Calculated properties

Cu2In2HfSnO8 (Imm2) | vdW-DF-cx (remark: doubtful: it includes the strain energy of another functional's geometry) | formation energy referenced to the Imma phases of CuInSnO4 and CuInHfO4 62.30 meV/atom